Crystal, Space group, System, Functional, Remark, Result
CH3CH(a) → CH3C(a) + H(a) on the Si-terminated (112) face of the tetragonal polymorph of WSi2, -, -, r²SCAN+rVV10//rev-vdW-DF2, not checked against measurements; the surface itself rearranges, ΔE_rxn (species adsorbed separately) -0.37 eV
gaseous tBuI, -, name: tert-butyl iodide, CCSD(T)//ωB97X-D3(BJ), not checked against measurements, adiabatic EA with the anion optimized to a complex of weakly interacting fragments 0.84 eV; VDE of the anion (dissociated into weakly bound fragments) 3.15 eV
elementary step *Al(CH3CH(CH2)CH3)3F → *Al(CH3CH(CH2)CH3)3 + *F over the Al-terminated Al3Ti (110) facet, -, -, RPBE//rev-vdW-DF2, "only an estimate, as no saddle converged", activation barrier relative to the adsorbed reactant 0.67 eV
amorphous Si3N4 with 4.3 NH2 and 4.3 NH per nm², -, "bis(ethylcyclopentadienyl)ruthenium adsorbed on a full inhibitor layer of trichloro(propyl)silane (bound by Si(nPr)Cl3 + H* → SiC3H7Cl2* + HCl; 2.6 per nm²), less one molecule per cell,, 1.16 nm² cell, gas at 10 Pa", transition-state theory on r²SCAN+rVV10, not checked against measurements; one patch of a glass that a learned potential made; the slab has a lower form; with estimated vibrations, "log10 θ_eq of the intact molecule at 250 °C, neglecting reactions -8.0"
bilayer of WSSe (S-W-Se from the bottom) on MoSe2 sliding from AbA BcB to AbA CaC stacking, -, "stacking written from the bottom layer up, anion sites capitalized, lattice mismatch fully accommodated by strain", r²SCAN+rVV10, not checked against measurements, unit cell length a 3.267 Å; biaxial lattice strain on MoSe2 -1.07 %; biaxial strain of the WSSe (S-W-Se from the bottom) layer 0.93 %; magnitude of the electrostatic potential step across a lone WSSe layer on this lattice 0.707 V; change in the electrostatic potential step (top vacuum minus bottom vacuum) 112.4 mV; switchable 2D polarization (half the absolute change in out-of-plane dipole moment per unit area) 0.497 pC/m
"TiN(111), with a full layer of O in the places of the next N, and H on one O in three", -, "reaction O-H* + MoF6 → O-MoF5* + HF, 0.93 nm² cell", optB88-vdW//r²SCAN+rVV10, r2SCAN+rVV10 missed its lab check on barriers, transition-state energy relative to the separated reactants -0.65 eV
am-InGaZnO4, -, "O atom (bonded to 2 Ga and 1 Zn; 2.81 Å from the defect) at interstitial H (charge -1; as H on metal; nearest metals Zn at 1.6 Å, Ga at 1.7 Å, Zn at 3.0 Å, Zn at 3.2 Å and Ga at 3.3 Å)", r²SCAN, such values missed their lab check; a learned potential made the glass; usually not the lowest form at this charge, C_Q (e²qQ/h) of ¹⁷O 5.23 MHz; electric field gradient asymmetry parameter 0.59
the reaction AlHCl* → AlH* + Cl* on Al/Rh-terminated RhAl(110), -, -, harmonic transition-state theory on rev-vdW-DF2, this method missed its lab check on barriers, log10 of the backward rate constant in site⁻¹ s⁻¹ at 300 °C and unit coverages 11.5
"wz-AlN:Ca,Ti with 8.33% Ca and 8.33% Ti as percentages of all cation sites", -, "(0001) layer biaxially strained by -1%, one Al40Ca4Ti4N48 quasirandom cell, no configurational averaging", r²SCAN, not checked against measurements, lattice parameter a 3.152 Å; unit-cell edge c 5.066 Å
isolated system of one neutral bromine atom and one neutral technetium atom, -, "lowest electronic state found, head-on collision, vs. center-of-mass energy", scalar-relativistic PBE0, not checked against measurements, minimum approach distance at an energy of 1000 eV 0.635 Å; minimum approach distance at an energy of 3000 eV 0.4586 Å
gaseous Sb(OH), -, name: hydroxoantimony, ωB97M-V//ωB97X-D3(BJ), -, "ΔE_relax (cation, neutral geometry → cation geometry) -0.11 eV; energy change of the anion on relaxation from the neutral geometry -0.09 eV"
bare W(110) substrate, -, "ordered monolayer of the phosphonic acid C6H7O3P (R-PO(OH)2 → RPO3H* + ½ H2, R = phenyl), 1-molecule cell, 3.54 molecules/nm²", rev-vdW-DF2, not checked against measurements, energy change per molecule on reaction of the gas with the uncoated surface (negative if energy is released) -3.01 eV; grafting energy per unit area from the vapour onto the ungrafted surface (negative = favourable) -10.6 eV/nm²; bare-surface work function Φ_0 5.10 eV
Ba3Pb5, Cmcm, "r2SCAN structure, axes b < a < c", HSE06 + Boltzmann transport with a constant relaxation time, the same calculation in r2SCAN missed its lab check on Hall coefficients for a constant mean free path, "low-field ordinary Hall constant at 295 K for a field applied along the a direction (positive if hole-like) 6.50 ×10⁻¹⁰ m³/C; weak-field ordinary Hall coefficient at 295 K with the magnetic field along the b axis 11.2 ×10⁻¹⁰ m³/C; ordinary Hall resistivity per unit field ρ_H/B at 295 K for weak B along c (negative for electron-like conduction) -1.76 ×10⁻¹⁰ m³/C; low-field ordinary Hall constant at 295 K, averaged over field directions (positive if hole-like) 5.32 ×10⁻¹⁰ m³/C"
the reaction 2 Ni(CH2CHCH2)2(g) + 6 Al(CH3)2Cl(g) → Ni2Al3(s) + 3 Al(CH3)Cl2(g) + 21/2 C2H2(g) + 13 H2(g), -, -, RPBE//rev-vdW-DF2, "this method missed its lab check, putting depositions too far uphill", "ZPE-uncorrected reaction energy (electronic energies only) 23.37 eV; free energy of reaction, ΔG_r, at 200 °C and a partial pressure of 1 bar for each gas 9.57 eV; free energy of reaction, ΔG_r, at 300 °C and a partial pressure of 1 bar for each gas 7.31 eV; free energy of reaction, ΔG_r, at 400 °C and a partial pressure of 1 bar for each gas 5.00 eV"
adsorbed NH on the (10-15) surface of ruthenium, -, slab cell with a surface area of 1.35 nm², rev-vdW-DF2, -, WF at 0.7 per nm² 4.71 eV; Bader net charge per adsorbed species (mean) at 0.7/nm² -0.65 e; WF at 3.0 per nm² 4.28 eV; Bader net charge per adsorbed species (mean) at 3.0/nm² -0.68 e; WF at 5.9 per nm² 3.79 eV; Bader net charge per adsorbed species (mean) at 5.9/nm² -0.69 e
F interstitial at the Σ3 (112)[1-10] symmetric tilt grain boundary in CsCl-type NiAl, -, solute coverage of one atom per 0.80 nm², RPBE, not checked against measurements, "Rice-Wang change in work of separation per solute atom, solute at its most stable site on either fracture surface (negative if embrittling) -3.69 eV"
ZnO, -, "Cu_{Zn} defect, charge +1, spin 1, about C1 symmetry, nucleus: Zn with 4 O at 1.95 to 2.05 Å, 3.22 Å from the atom with the most spin", HSE, the isotropic part lacks core polarization, ⁶⁷Zn principal hyperfine coupling constant (smallest in magnitude) -2.72 MHz; principal component of A(⁶⁷Zn) with the second-largest absolute value -4.05 MHz; zinc-67 hyperfine interaction along the principal axis of strongest coupling -4.28 MHz
a-SiO2 with a surface OH coverage of 4.1 per nm², -, "reaction O-H* + CoCp2 → O-Co(C5H5)* + CpH (CoCp2 = bis(cyclopentadienyl)cobalt) at a full inhibitor layer of bis(dimethylamino)dimethylsilane (bound by SiMe2(NMe2)2 + H* → SiC4H12N* + C2H7N; 2.1 per nm²), in-plane cell area 1.45 nm²", optB88-vdW//r²SCAN+rVV10, not checked against measurements; one patch of a glass that a learned potential made; the slab has a lower form, "transition-state energy relative to the separated reactants 1.62 eV; activation energy from the adsorbed state 2.59 eV; transition-state destabilization by the inhibitor (positive if raised), inhibited minus uninhibited surface at their respective best sites 1.88 eV; energy change of reaction from isolated reactants to adsorbed products 0.16 eV; ΔE, separated reactants → separated products 0.97 eV"
"AlMe2F adsorbed on hydroxylated α-Al2O3(0001), with 15.3 bridging OH per nm²", -, "molecular adsorption, coverage 0.73 nm⁻²", rev-vdW-DF2//r²SCAN+rVV10, "not checked against measurements; counts from the monomer, though the vapour can be largely dimers", adsorption energy (negative if bound) -1.80 eV
the reaction cyclo[CCCHCHCHCH]* → CHCHCHCCCH* on Si-terminated hexagonal MoSi2(10-11), -, -, harmonic transition-state theory on RPBE//rev-vdW-DF2, -, log10 k_fwd (s⁻¹) at 200 °C -4.9; log10 k_fwd (s⁻¹) at 300 °C -1.8; log10 k_fwd (s⁻¹) at 400 °C 0.3; log10(k_rev/s⁻¹) at 300 °C 4.2
dissociation of NbBr2 into NbBr and Br in the gas phase, -, -, r²SCAN-D4//ωB97X-D3(BJ), not checked against measurements, bond dissociation energy D_0 4.34 eV
In-Ga-O in the amorphous phase (In:Ga at. ratio 1:1), -, "O atom (bonded to 1 In and 2 Ga; 2.75 Å from the defect) at interstitial H (charge -1; as H on metal; nearest metals Ga at 1.7 Å, Ga at 2.2 Å, In at 2.3 Å, In at 2.9 Å and Ga at 3.1 Å)", r²SCAN, such values missed their lab check; a learned potential made the glass; usually not the lowest form at this charge; includes a lasting rearrangement of the glass, C_Q (e²qQ/h) of ¹⁷O 5.46 MHz; electric field gradient asymmetry parameter 0.36
iPrOH adsorbed on bare AlN(10-10), -, "molecular adsorption, coverage 1.08 nm⁻²", r²SCAN+rVV10, "at best metastable, as a reacted form is lower in r2SCAN+rVV10", minimum O-Al distance between adsorbate O and surface Al 1.89 Å; largest C-O bond length change upon adsorption 0.044 Å; largest O-H bond length change upon adsorption 0.011 Å
isolated system of one neutral scandium atom and one neutral bismuth atom, -, "lowest electronic state found, head-on collision, vs. center-of-mass energy", scalar-relativistic r²SCAN, "not checked against measurements; lacks spin-orbit coupling, which matters here", minimum approach distance at an energy of 1 eV 2.067 Å; minimum approach distance at an energy of 3 eV 1.964 Å; minimum approach distance at an energy of 10 eV 1.757 Å; minimum approach distance at an energy of 30 eV 1.492 Å; minimum approach distance at an energy of 100 eV 1.181 Å